Calculated properties

compound & symmetry & case & functional & remark & result \\
\hline
a-Al2O3 on a-InGa3Zn2O8 & - & O atom (bonded to 1 Ga at 1.82 Å, 1 Zn at 1.98 Å and 1 In at 2.08 Å; 1.6 Å from the defect's centre; 3.0 Å into the amorphous InGa3Zn2O8 from the interface) at interstitial H (charge +1; 1.6 Å into the amorphous InGa3Zn2O8 from the interface) in a stack & r2SCAN ΔSCF on HSE06 geometries & atoms' shifts narrowly missed their lab check; one small model of the interface & ΔEB(O 1s) relative to the same atom in the defect-free system 0.55 eV \\
Ni(111) (one adatom) & - & reaction NiCl2* + N2H4(g) → NiCl2(N2H4)* at the added Ni atom (originally bonded to 3 Ni), 1.30 nm² supercell & RPBE//r2SCAN+rVV10 & not checked against measurements; a state may be metastable & ΔE_uptake of the ligand -0.43 eV \\
2H-MoSe2 & P63/mmc, No. 194 & beryllium-for-molybdenum substitution & DD-RSH-CAM & - & most positive stable charge state 0.00 e; lowest stable charge state -2 e \\
solid Mn(C7H11)(CO)3 (C7H11 has SMILES C=C(C)[CH-]C(=C)C) & - & P21/m phase, molecular solid, 2 formula units in each primitive cell & r2SCAN-D4//rev-vdW-DF2 & the same calculation in rev-vdW-DF2 missed its lab check on differences between like compounds & sublimation energy at 0 K without ZPE 84.0 kJ/mol; molar sublimation enthalpy Δ_subH_m(298 K) 78.9 kJ/mol; ΔE_disp (D4 part of the static sublimation energy) 50.3 kJ/mol \\
ferroelectric Pca2_1 Hf0.5Zr0.5O2(001) film sandwiched between Ti-terminated TiC(111) electrodes under short-circuit conditions & - & 8 cation planes thick, ordered alloy, rock-salt TiC strained to fit the film, abrupt single-domain model, polarization counted from cubic fluorite, polarized from bottom to top, with one O moved from the film's outermost layer into the electrode at the top interface, one per 79 Å², neutral cell & LDA on r2SCAN+rVV10 geometries & the same calculation in r2SCAN+rVV10 missed its lab check; an electrode reconstructed; the defect may be spread over several sites; the film became distorted at an interface & reaction energy for oxygen transfer from the film into the electrode 0.51 eV \\
Si(100)-(2×1), with one H on each dimer atom, after 3.4 exchanges per nm² of H for F & - & one impact of a neutral 25 eV Ar atom, incident along the normal, on a line that passes 1.44 Å from F 1.5 Å above the top and 1.75 Å from Si at the top, slab at 0 K, at the moment of the greatest force on the projectile & RPBE on r2SCAN geometries & not checked against measurements; one trajectory, not a mean & potential energy with respect to the substrate at rest and the projectile at infinite separation 9.02 eV \\
WO3 & P21/c, No. 14 & manganese-for-tungsten substitution, using elemental reference phases for the atomic chemical potentials & rev-vdW-DF2 with HSE06 band edges & not checked against measurements & ΔHf (EF = E_VBM + Eg/2) 5.08 eV; most stable charge state with the Fermi level at midgap -1 e \\
MoO2Br2-then-SiH4 thermal ALD of MoSi2 on Mo/Si-terminated tetragonal MoSi2 (110) & - & doses: 10 Pa for 2 s then 100 Pa for 10 s, with 5 s purges & a mean-field microkinetic model on optB88-vdW//rev-vdW-DF2 (worse than guessing on published processes) & this model missed its lab check; some by-products' volatility is assumed; no growth of MoSi2, with solid SiO2 favoured; that may be false, as this functional puts deposition too far uphill; not yet steady & net per-cycle Mo growth at 200 °C 0.013 atoms/nm²; net per-cycle Si growth at 200 °C 0.026 atoms/nm² \\